Calculated properties

compound & system & theory & remark & Si 2p core-electron binding energy shift (ΔCEBE), with the average inside the silicon set to zero [eV] \\
\hline
model 4 of the SiO2/Si(001) interface & Si atom (bonded to 4 O at 1.61 to 1.63 Å; 1.9 Å into the amorphous SiO2 from the interface) in a stack & HSE06 ΔSCF & atoms' shifts narrowly missed their lab check; one small model of the interface; the frozen core made Si's shifts 12% too large in test molecules; includes this model's interface dipole & 3.62 \\